Computed values

Crystal  System  Method  Result
pristine Ru(10$\bar{1}$0) after an uptake of 17.4 O atoms nm⁻²  recoil ejection of O from the surface, individual trajectory of oxygen recoiling perpendicularly outward from the very top of the slab, initial kinetic energy 6.749 eV, 2 O–Ru bonds to the surface, 0 K, 0.92 nm² cell  r2SCAN molecular dynamics  magnetic moment within the O's atomic spheres (at 6.14 fs) 0.21 μB; magnetic moment within the O's atomic spheres (at 13.39 fs) 0.86 μB; magnetic moment within the O's atomic spheres (at 22.59 fs) 1.06 μB; magnetic moment within the O's atomic spheres (at 34.46 fs) 1.27 μB; magnetic moment within the O's atomic spheres (at 49.48 fs) 1.39 μB; magnetic moment within the O's atomic spheres (at 72.99 fs) 1.47 μB
surface obtained by adding 16.8 O atoms per nm² to the bare (100) face of TiN  recoil ejection of O from the surface, O atom 3.24 Å below the topmost atom, with 2 O-Ti bonds to the surface, 10.56 eV recoil along the outward surface normal, 0.71 nm² cell, 0 K, single trajectory  r2SCAN molecular dynamics  magnetic moment within the O's atomic spheres (at 59.4 fs) 1.24 μB; magnetic moment within the O's atomic spheres (at 74.39 fs) 1.26 μB; magnetic moment within the O's atomic spheres (at 89.49 fs) 1.32 μB